Calculated properties

[HSE06 hybrid DFT] KNaLaNbO5 (No. 129): energy of formation = -2.78 eV per atom
[DFT-LDA] Y3Au5 (No. 189) (remark: doubtful: it includes the strain energy of another functional's geometry): energy of formation = -0.88 eV per atom
[rVV10] PtSe2 (R-3m), Rh substituting for Pt, 1 in 8: substitution energy = -0.13 eV
[r2SCAN meta-GGA] Ga5AlN4As2 (No. 8), neutral point defect v_Ga (site 5 of 5), 36-atom supercell: calculated gap between filled and empty levels = 0.000 eV